[PET-MAD corrected by r2SCAN+rVV10, by classical dynamics] Cs₂NaTaSe₄ (Fddd) (remark: an upper limit): log10 Na self-diffusivity (or upper limit) in MD simulations with a DFT-corrected force field at T = 600 K and 2% Na-site vacancy concentration = -7.07 cm²/s, log Na-ion conductivity (or upper bound) at 600 K with 2% Na vacancies = -3.08 log₁₀ of S/cm
[PET-OMat corrected by r2SCAN, by classical dynamics] NaMnFeO₄ (Pmmn), element: Na, temperature: 600, vacancies: 2: log10 Na self-diffusivity (or upper limit) in MD simulations with a DFT-corrected force field at T = 600 K and 2% Na-site vacancy concentration = -5.25 cm²/s, log Na-ion conductivity (or upper bound) at 600 K with 2% Na vacancies = -0.47 log₁₀ of S/cm, Arrhenius barrier E_act for Na diffusion at a vacancy fraction of 2% on Na sites, by MD with a DFT-corrected force field = 0.25 eV
[PET-MAD corrected by r2SCAN, by classical dynamics] disodium peroxide (Na₂O₂) (Cmce), element: Na, temperature: 600, vacancies: 2: log10 Na self-diffusivity (or upper limit) in MD simulations with a DFT-corrected force field at T = 600 K and 2% Na-site vacancy concentration = -7.05 cm²/s, log Na-ion conductivity (or upper bound) at 600 K with 2% Na vacancies = -1.80 log₁₀ of S/cm
[PET-MAD corrected by r2SCAN, by classical dynamics] sodium tetrathiotantalate (Na₃TaS₄) (P4̄2₁c), element: Na, temperature: 600, vacancies: 2: log10 Na self-diffusivity (or upper limit) in MD simulations with a DFT-corrected force field at T = 600 K and 2% Na-site vacancy concentration = -5.53 cm²/s, log Na-ion conductivity (or upper bound) at 600 K with 2% Na vacancies = -0.44 log₁₀ of S/cm, Arrhenius barrier E_act for Na diffusion at a vacancy fraction of 2% on Na sites, by MD with a DFT-corrected force field = 0.08 eV